First-principles data

ZrO₂, (100)-oriented slab, thickness ≈ 9 Å, Hf substituted for the outermost Zr | HSE06@PBE | electron affinity 1.31 eV
ordered Al₀.₇₅Ga₀.₂₅Sb (P4̄3m) | PET-OMat-S (machine-learned potential) | transverse speed of sound in a polycrystal 2.582 km/s | elastic Debye temperature 274.0 K
columbite-type SnO₂, (001) slab, d_slab = 10.5 Å | DFT (r2SCAN) | electron affinity 6.47 eV [experiment: SnO2 (P42/mnm): electron affinity 4.9 eV]
ScInSi₂O₇ (C2), neutral Inᵢ, supercell size: 33 atoms | DFT (r2SCAN) | net spin moment of the cell 1 μB | largest spin moment on one atom 0.075 μB
NbW3Ti2C6 (C2/m) | DFT-PBE | computed band gap 0.00 eV
NbP (I4₁md), (110) slab, d_slab = 5.9 Å | LAK | electron affinity 3.78 eV
Ag₂GeS₃ (Cmc2₁), (100) slab, d_slab = 11.7 Å | DFT-PBEsol | surface energy 0.16 J/m²
Sn4S5Se3 (Pm), neutral Se-on-Sn antisite (site 3 of 4), 24-atom cell, from the pure elements | LAK (remark: doubtful: it includes the strain energy of another functional's geometry) | defect formation energy 2.41 eV
stishovite (SiO₂), Ag_Si, 1-in-8 replacement | DFT (r2SCAN) (remark: doubtful) | net spin moment of the cell 0.500 μB | largest spin moment on one atom 0.206 μB
W₃Ge₂Si₄ (C2/m), (001) slab, d_slab = 4.5 Å | DFT-PBE (remark: doubtful: it includes the strain energy of another functional's geometry) | surface energy 1.92 J/m²
NiAl₄ (I4/m) | revPBE | density of states within about 0.2 eV of the Fermi level 0.409 states/eV per atom
diamond cubic Si (Fd3̄m), (110) slab, 7.7 Å thick hydrogen-passivated film | DFT-PBEsol | distance between the film's outermost nuclei other than H 5.734 Å | shortest distance between two atoms other than H 2.345 Å
Ga₁₂Te₉Se₂S (P31m) | PET-MAD-S 1.6+D3(BJ) (machine-learned potential) | bulk modulus 28 GPa
InGaAlAs₃ (Pm) | DFT-PBEsol | mean electron mass 0.04 electron masses
CoNi₂Al₃ (P3̄m1), (101̄0) slab, d_slab = 7.0 Å | DFT-PBEsol | density of states within about 0.2 eV of the Fermi level 0.594 states/eV per atom
ordered In₀.₅Ga₀.₅Sb (R3m) | DFT-PBE | lattice constant a 4.547 Å | lattice constant c 44.60 Å